Ni2SnGe [P-6m2] by r2SCAN meta-GGA -> resistivity × MFP, worst axis 16.2 ×10⁻¹⁶ Ω m²
rhombohedral TaSe2 [#166] by r²SCAN+rVV10 -> absorptive part of the interband relative permittivity at 0.5 eV 11, absorptive part of the interband relative permittivity at 0.75 eV 13, absorptive part of the interband relative permittivity at 1 eV 15, absorptive part of the interband relative permittivity at 1.25 eV 14, absorptive part of the interband relative permittivity at 1.5 eV 10, absorptive part of the interband relative permittivity at 2 eV 4.0
tetragonal Sr2Pt4ZnIn3 [#115] by r2SCAN meta-GGA -> density of states at the Fermi energy 0.42 per eV per atom
triclinic Ba16Nb5N19 [#2] by r2SCAN meta-GGA -> elastic stiffness C11 93.8 GPa, elastic stiffness C12 47.8 GPa, elastic stiffness C13 46.2 GPa, elastic stiffness C22 85.1 GPa, elastic stiffness C23 48.4 GPa, elastic stiffness C33 86.6 GPa
cubic Na2Sr6Rh [#225] by r2SCAN meta-GGA -> R(450 nm) 44 %, R(550 nm) 58 %, R(633 nm) 66 %, R(650 nm) 68 %
rhombohedral Ca2PdIn [#160] by r²SCAN+rVV10 -> mean Ca Bader volume 16.6 Å³, mean Pd Bader volume 34.2 Å³, mean In Bader volume 36.2 Å³
monoclinic CaMg14Co [#6] by r2SCAN meta-GGA -> net spin moment 0.10 Bohr magnetons per atom
monoclinic La4GaTe2Se [#10] by r²SCAN+rVV10 -> R(450 nm) 23 %, R(550 nm) 29 %, R(633 nm) 31 %, R(650 nm) 32 %
hexagonal HoNiSn [#189], Sn-119 Moessbauer spectrometry by r2SCAN meta-GGA -> tin isomer shift referenced to SnO2 or CaSnO3 1.65 mm/s, Sn quadrupole splitting -0.74 mm/s, electric field gradient (EFG) V_zz at tin nuclei 8.61 ×10²¹ V/m², EFG asymmetry parameter η at the Sn site 0.48
cubic CaYAgIn [#216] by r2SCAN meta-GGA -> orbital-resolved DOS at E_F for Ca 3d (eV⁻¹ per Ca atom) 0.39, orbital-resolved DOS at E_F for Y 4d (eV⁻¹ per Y atom) 0.83, orbital-resolved DOS at E_F for Ag 4d (eV⁻¹ per Ag atom) 0.068, orbital-resolved DOS at E_F for In 5s (eV⁻¹ per In atom) 0.014, orbital-resolved DOS at E_F for In 5p (eV⁻¹ per In atom) 0.70
monoclinic Ba2Ta6O15(TeO3)2 [#12] by r2SCAN meta-GGA -> energy offset between the first and second valence bands 0.02 eV
tetragonal FeIr4CuGa2 [#123] by r2SCAN meta-GGA -> saturation magnetization 0.48 T, spin polarization at E_F -10 %